compound	method	result
oxygen on W(110)	the mean of r2SCAN and BEEF-vdW	O adsorption energy at 1/4 ML -4.15 eV; O adsorption energy from 1/4 to 1/2 ML -4.08 eV; O adsorption energy from 1/2 to 1 ML -3.57 eV; change in work function at 1/4 ML -0.03 eV; upright O vibration at 1/4 ML 506 cm⁻¹; energy of swapping the top two layers under oxygen 0.00 eV/atom
O on Ir(111)	HSE06 (our DFT code, free layers: 2, k points: 12, layers: 4)	O adsorption energy at 1/4 ML -1.63 eV; change in work function at 1/4 ML 0.31 eV
oxygen adsorbed on Ru(0001) strained by +7%	PET-MAD (a learned potential)	O adsorption energy at 1/4 ML -4.13 eV; O adsorption energy from 1/4 to 1/2 ML -3.58 eV; O adsorption energy from 1/2 to 1 ML -2.99 eV; upright O vibration at 1/4 ML 445 cm⁻¹
oxygen adsorbed on Ag(111) strained by -4.5%	r2SCAN (our DFT code)	O adsorption energy at 1/4 ML -0.178 eV; change in work function at 1/4 ML 1.25 eV
O* on +2%-strained Al_ML/Pt/Al(111)	PET-MAD (a learned potential)	O adsorption energy at 1/4 ML -5.39 eV; O adsorption energy from 1/4 to 1/2 ML -5.83 eV; O adsorption energy from 1/2 to 1 ML -6.39 eV; upright O vibration at 1/4 ML 367 cm⁻¹
oxygen adsorbed on Nb(110) strained by +3%	BEEF-vdW (VASP, free layers: 2, k points: 12, layers: 4)	O adsorption energy at 1/4 ML -4.75 eV; change in work function at 1/4 ML -0.02 eV; upright O vibration at 1/4 ML 448 cm⁻¹
oxygen adsorbed on Ti(0001) strained by +3%	RPA (VASP)	O adsorption energy at 1/4 ML -6.03 eV
oxygen adsorbed on Cu(111) strained by -1.5%	PET-MAD (a learned potential)	O adsorption energy at 1/4 ML -2.62 eV; O adsorption energy from 1/4 to 1/2 ML -1.14 eV; O adsorption energy from 1/2 to 1 ML 0.598 eV; upright O vibration at 1/4 ML 494 cm⁻¹
oxygen on a monolayer of Os on Ru on Os(0001) at -1.3% strain	the mean of r2SCAN and BEEF-vdW	O adsorption energy at 1/4 ML -2.51 eV; O adsorption energy from 1/4 to 1/2 ML -2.08 eV; O adsorption energy from 1/2 to 1 ML -1.37 eV; change in work function at 1/4 ML 0.02 eV; upright O vibration at 1/4 ML 518 cm⁻¹; energy of swapping the top two layers under oxygen -0.11 eV/atom
O adsorbed on monolayer Ir on Pt(111)	PET-MAD (a learned potential)	O adsorption energy at 1/4 ML -3.40 eV; O adsorption energy from 1/4 to 1/2 ML -2.80 eV; O adsorption energy from 1/2 to 1 ML -1.65 eV; upright O vibration at 1/4 ML 459 cm⁻¹
oxygen adsorbed on Zr(0001) strained by -1.3%	the mean of r2SCAN and BEEF-vdW	O adsorption energy at 1/4 ML -5.96 eV; O adsorption energy from 1/4 to 1/2 ML -5.79 eV; O adsorption energy from 1/2 to 1 ML -5.13 eV; energy of swapping the top two layers under oxygen 0.00 eV/atom
O on Re(0001)	BEEF-vdW (VASP)	O adsorption energy at 1/4 ML -3.44 eV; O adsorption energy from 1/4 to 1/2 ML -3.35 eV; O adsorption energy from 1/2 to 1 ML -3.05 eV